DFT results

GaOCl (space group Pca21) by HSE06+D3 → magnetization M 0.0 μB/atom
YGaS3 (space group R3m) by r2SCAN+rVV10 → magnetization M 0.0 μB/atom
ZrNbGe2Sb2 (space group P4mm, #99) by r2SCAN meta-GGA → magnetization M 0.0 μB/atom
CsAu4P4 (space group I-4m2, #119) by DFT (PBEsol) → magnetization M 0.0 μB/atom